Simulation summary

Crystal	Space group	System	Theory	Remark	Result
Zn2CdIn3P3Se3	Cm	-	HSE06	-	computed energy gap 1.63 eV
CaRuO3	-	(001) surface slab, about 8 Å thick, with S for the outermost O	r2SCAN	-	electronic DOS in a window of about ±0.2 eV centered on the Fermi energy 0.278 states/eV per atom; degree of spin polarisation around EF -81.28 %; largest local spin magnetic moment μ_spin 1.001 μ_B
AgLiMnAsTe4	I-4	-	optB86b-vdW	-	computed energy gap 0.00 eV
V2Ti2O7	P-1	(010) surface, 5.0 Å film	PBEsol	-	largest local spin magnetic moment μ_spin 1.320 μ_B
BaPtAl2	Cmcm	(001) surface, 7.3 Å film	r2SCAN	-	surface energy γ 1.02 J/m2
Co2Pd2Ni5	-	(100) surface slab, about 10 Å thick (on the ordered crystal's own axes)	PBEsol	-	electronic DOS in a window of about ±0.2 eV centered on the Fermi energy 1.446 states/eV per atom; degree of spin polarisation around EF -77.79 %; largest local spin magnetic moment μ_spin 2.092 μ_B
In2BP3	I-4m2	Zn_In, 1 in 10	mBJ	doubtful: the moment doesn't fit the electron count, so bands are partly filled on this k-mesh	M_tot per cell 0.852 μ_B; largest local spin magnetic moment μ_spin 0.061 μ_B
Ti5C4O	R-3m	Cl_C (site 1 of 2), 1 in 16	r2SCAN	-	electronic DOS in a window of about ±0.4 eV centered on the Fermi energy 0.310 states/eV per atom
MgYGe	I4/mmm	-	r2SCAN+SOC	-	electronic DOS in a window of about ±0.4 eV centered on the Fermi energy 0.312 states/eV per atom
CoNiAl3	P3m1	-	PBEsol	-	computed energy gap 0.00 eV
MgGa	P-6m2	-	LDA	-	electronic DOS in a window of about ±0.4 eV centered on the Fermi energy 0.343 states/eV per atom
PdInPb	Ima2	-	r2SCAN	-	computed energy gap 0.00 eV
Ti4InGeN2	P-6m2	(11-20) surface, 6.0 Å film	PBEsol	-	surface energy γ 2.08 J/m2
BaPt2As2(100)	I4/mmm	8.9 Å film	HSEsol	-	computed energy gap 0.00 eV
TiCoAl(010)	Cmcm	10.4 Å film	r2SCAN	-	surface energy γ 1.66 J/m2
SrMg2Bi2	C2/m	(100) surface, 9.8 Å film	PBEsol	-	surface energy γ 0.67 J/m2